DFT results

HSE06 on r2SCAN geometries gives an In atom (bonded to 6 O at 2.06 to 2.30 Å) in amorphous phase of InGaZnO<sub>4</sub> (3 K/ps quench) (defect-free, melt-quenched sample 3) (remark: such values missed their lab check, which had only other elements; a learned potential made the glass) a ¹¹⁵In quadrupole coupling C_Q (eQV_zz/h) of -191 MHz.